{"compound": "ordered In0.5Al0.5P0.5As0.5", "space_group": "Cm, monoclinic", "system": "(010) slab, d_slab = 6.1 Å", "method": "r2SCAN", "ionization potential [eV]": 5.55}
{"compound": "Cd5SSe4", "space_group": "I-4m2", "system": "(100) surface, 6.4 Å film", "method": "PBEsol", "ionization potential [eV]": 5.63}
{"compound": "AsSeCl", "space_group": "P3m1", "system": "sheet, 2 layers", "method": "rSCAN", "remark": "doubtful", "ionization potential [eV]": 4.70}
{"compound": "Lu2Zr2O7", "space_group": "C2/m, monoclinic", "system": "(010) slab, d_slab = 9.2 Å", "method": "PBEsol", "ionization potential [eV]": 6.09}
{"compound": "YbBr2", "space_group": "Pnnm, orthorhombic", "system": "(010) slab, d_slab = 6.8 Å", "method": "r2SCAN", "remark": "4f levels left out", "ionization potential [eV]": 7.66}
{"compound": "MgCu2SiSe3Te", "space_group": "Cm, monoclinic", "system": "(010) slab, d_slab = 8.2 Å", "method": "optPBE-vdW", "ionization potential [eV]": 5.66}
{"compound": "HgGaTeI", "system": "sheet", "method": "PBEsol", "remark": "doubtful", "ionization potential [eV]": 5.56}
{"compound": "SnPo", "space_group": "F-43m, cubic", "system": "(110) slab, d_slab = 12.7 Å", "method": "HSE06", "ionization potential [eV]": 4.77}
{"compound": "Zn3SeTe2", "space_group": "Cc, monoclinic", "system": "(010) slab, d_slab = 18.8 Å", "method": "HSE06", "ionization potential [eV]": 5.80}
{"compound": "SiAsS", "space_group": "P-1, triclinic", "system": "sheet, layer count 2", "method": "HLE17", "ionization potential [eV]": 6.79}
{"compound": "LiEuO2", "space_group": "Pnma, orthorhombic", "system": "(100) slab, d_slab = 5.6 Å", "method": "HSE06", "ionization potential [eV]": 5.79}
{"compound": "Tl2Se3", "space_group": "C2/c, monoclinic", "system": "(010) slab, d_slab = 9.4 Å", "method": "PBEsol", "ionization potential [eV]": 4.64}
{"compound": "Hf2SnS6", "system": "sheet", "method": "HISS", "ionization potential [eV]": 7.74}
{"compound": "ordered Mg0.4Cd0.6S0.8Te0.2", "space_group": "R3m, rhombohedral", "system": "(11-20) slab, d_slab = 8.3 Å", "method": "r2SCAN+rVV10", "ionization potential [eV]": 6.01}
{"compound": "SrMg2P2O8", "space_group": "P-3, trigonal", "system": "(10-11) slab, d_slab = 7.8 Å", "method": "r2SCAN+rVV10", "ionization potential [eV]": 6.62}
{"compound": "ilmenite-type NaMnCl3", "system": "(10-11) slab, d_slab = 10.8 Å", "method": "HSE06", "ionization potential [eV]": 6.96}
{"compound": "RhNbO4", "system": "(001) film, around 13 Å in thickness, indices relative to the ordered structure's axes, outermost O exchanged for Se", "method": "HSE06", "ionization potential [eV]": 5.94}
{"compound": "BaN3Cl", "space_group": "P21/m, monoclinic", "system": "(010) slab, d_slab = 4.4 Å", "method": "BEEF-vdW", "ionization potential [eV]": 6.77}
{"compound": "Sr2InNbO6", "space_group": "P21/c", "system": "(010) surface, 8.6 Å film", "method": "HSE06", "ionization potential [eV]": 6.66}
{"compound": "Ge4SSe3", "system": "sheet", "method": "r2SCAN", "ionization potential [eV]": 4.38}
{"compound": "RuTlF6", "space_group": "R-3m, rhombohedral", "system": "(11-20) slab, d_slab = 3.8 Å", "method": "PBEsol", "ionization potential [eV]": 7.45}
{"compound": "ordered Ga0.6Al0.4P0.6Sb0.4", "space_group": "R3m, rhombohedral", "system": "(11-20) slab, d_slab = 4.0 Å", "method": "LDA", "ionization potential [eV]": 5.57}
{"compound": "CsHgBrI2", "space_group": "P21/m", "system": "(001) surface, 8.2 Å film", "method": "r2SCAN", "ionization potential [eV]": 6.10}
{"compound": "InMnVF6", "space_group": "P312, trigonal", "system": "(11-20) slab, d_slab = 11.0 Å", "method": "HSE06", "ionization potential [eV]": 6.38}